Calculated properties

| Formula | Symmetry | Case | Functional | Result |
|---|---|---|---|---|
| MoVS4 | P-6m2 | Cl substitutional on S (Cl_{S}) (next to 3 Mo), 1 in 16 | PBE+D3(BJ) | density of states within about 0.4 eV of the Fermi energy 0.416 states/eV per atom; spin polarisation near the Fermi level -8.30 %; total spin moment per cell 1.258 μB; maximum local spin moment 0.252 μB |
| ordered Hf0.75Zr0.25Se2 | P2/m | 2D form, 2 layers | PBE+D3(BJ) | ionization energy 5.5 eV |